First-principles data

Within PET-OMat-S+D3(BJ) (machine-learned potential), an orthorhombic Al2BAs3(010) slab (space group Imm2, No. 44) (17.1 Å thick film) is found to have an E_surf of 1.18 J/m^2.
Within HSE, an orthorhombic NpSi(001) slab (space group Cmcm, No. 63) (13.6 Å thick film) (remark: doubtful: it includes the strain energy of another functional's geometry) is found to have an E_surf of 1.28 J/m^2.
Within HISS, an orthorhombic LaLu2AlO6(110) slab (space group Pmn2_1, No. 31) (9.3 Å thick film) (remark: doubtful: it includes the strain energy of another functional's geometry) is found to have an E_surf of 0.70 J/m^2.
Within rev-vdW-DF2, the (100) surface of Cd4HgSeTe4 (space group Imm2) (9.1 Å film) (remark: doubtful: it includes the strain energy of another functional's geometry) is found to have an E_surf of 0.31 J/m^2.
The (110) surface of MgZrPd2 (space group P4/mmm) (4.5 Å film) was studied in HSE (remark: doubtful: it includes the strain energy of another functional's geometry), where its E_surf equals 1.21 J/m^2.
Within LDA, the (110) surface of CsRbTe3 (space group Cmc21) (20.5 Å film) (remark: doubtful: it includes the strain energy of another functional's geometry) is found to have an E_surf of 0.22 J/m^2.
an orthorhombic Hf4RhPd(100) slab (space group Cmmm, No. 65) (6.9 Å thick film) was studied in r²SCAN, where its E_surf equals 2.00 J/m^2.
The (110) surface of SrCaMgAsSb (space group Cmc21) (8.7 Å film) was studied in r²SCAN, where its E_surf equals 0.92 J/m^2.
Within PBEsol+D3, the (11-20) surface of CaMg2S3 (space group P-3m1) (9.4 Å film) (remark: doubtful: it includes the strain energy of another functional's geometry) is found to have an E_surf of 1.27 J/m^2.
a tetragonal Mg4AgGa5(101) slab (space group P4/mmm, No. 123) (6.0 Å thick film) was studied in GGA-PBEsol (remark: doubtful: the cells may differ in a second way, such as a distortion that only some of them made, so their differences needn't come from the stated change), where its E_surf equals 0.73 J/m^2.
The (100) surface of AgAl3 (space group P4/nmm) (12.9 Å film) was studied in r²SCAN, where its E_surf equals 0.98 J/m^2.
a rhombohedral AuSn2Sb(10-10) slab (space group R-3m, No. 166) (4.8 Å thick film) was studied in HSE (remark: doubtful: it includes the strain energy of another functional's geometry), where its E_surf equals 0.33 J/m^2.
Within r²SCAN, a monoclinic ordered CuIn0.5Ga0.5SeTe(100) slab (space group C2, No. 5) (5.9 Å thick film) is found to have an E_surf of 0.51 J/m^2.
Within r²SCAN, a cubic CaYAuSn(110) slab (space group F-43m, No. 216) (12.9 Å thick film) is found to have an E_surf of 0.73 J/m^2.
Within r²SCAN+rVV10, the (110) surface of Cr3Ru (space group P4/mmm) (8.0 Å film) (remark: doubtful: it includes the strain energy of another functional's geometry) is found to have an E_surf of 3.77 J/m^2.
Within r²SCAN, the (110) surface of AuAgCu2 (space group Pmmm) (8.8 Å film) is found to have an E_surf of 1.15 J/m^2.
Within HSE, a tetragonal CaAu2GaGe(100) slab (space group P4/nmm, No. 129) (8.6 Å thick film) (remark: doubtful: it includes the strain energy of another functional's geometry) is found to have an E_surf of 0.86 J/m^2.
a hexagonal NbAuSe2(11-20) slab (space group P6_3/mmc, No. 194) (8.5 Å thick film) was studied in HSE12s+SOC (remark: doubtful: it includes the strain energy of another functional's geometry), where its E_surf equals 0.98 J/m^2.
a tetragonal Au4Ag4Sn(110) slab (space group I4/mmm, No. 139) (6.3 Å thick film) was studied in GGA-PBEsol, where its E_surf equals 1.19 J/m^2.
a rhombohedral HgGa4Sb4Te(11-20) slab (space group R3m, No. 160) (6.5 Å thick film) was studied in HSE, where its E_surf equals 0.44 J/m^2.
The (001) surface of PdGa (space group P213) (9.8 Å film) was studied in r²SCAN, where its E_surf equals 1.18 J/m^2.
a hexagonal TaNiCu(11-20) slab (space group P-6m2, No. 187) (6.2 Å thick film) was studied in r²SCAN, where its E_surf equals 2.63 J/m^2.
Within PET-OMAD-S (machine-learned potential), a rhombohedral KNCO(11-20) slab (space group R3m, No. 160) (6.2 Å thick film) is found to have an E_surf of 0.18 J/m^2.
Within r²SCAN, a hexagonal Mg3YCu3(0001) slab (space group P6_3/m, No. 176) (4.4 Å thick film) is found to have an E_surf of 1.12 J/m^2.
a monoclinic SrPt2As2(010) slab (space group P2_1/c, No. 14) (6.7 Å thick film) was studied in mBEEF (remark: doubtful: it includes the strain energy of another functional's geometry), where its E_surf equals 0.73 J/m^2.
a rhombohedral ordered Hf1.5Zr0.5CN(11-20) slab (space group R3m, No. 160) (4.8 Å thick film) was studied in r²SCAN, where its E_surf equals 3.54 J/m^2.
Within r²SCAN+rVV10, a tetragonal Cs2AuMnBr6(100) slab (space group I4/mmm, No. 139) (15.4 Å thick film) (remark: doubtful: it includes the strain energy of another functional's geometry) is found to have an E_surf of 0.21 J/m^2.
an orthorhombic CaSn2Bi2(001) slab (space group Cmcm, No. 63) (9.2 Å thick film) was studied in SG4 (remark: doubtful: it includes the strain energy of another functional's geometry), where its E_surf equals 0.57 J/m^2.
Within MACE-MPA-0 (machine-learned potential), a hexagonal Sc2RuAl3(10-10) slab (space group P6_3/mmc, No. 194) (4.6 Å thick film) is found to have an E_surf of 1.36 J/m^2.
Within HISS+SOC, an orthorhombic WRuCu2Al6(010) slab (space group Amm2, No. 38) (4.3 Å thick film) (remark: doubtful: it includes the strain energy of another functional's geometry) is found to have an E_surf of 1.48 J/m^2.
Within optPBE-vdW, the (100) surface of AlAsO4 (space group P21) (8.9 Å film) (remark: doubtful: it includes the strain energy of another functional's geometry) is found to have an E_surf of 1.80 J/m^2.
Within r²SCAN+D3(BJ)-ATM, the (001) surface of YZr4N4 (space group I4/m) (9.1 Å film) is found to have an E_surf of 1.76 J/m^2.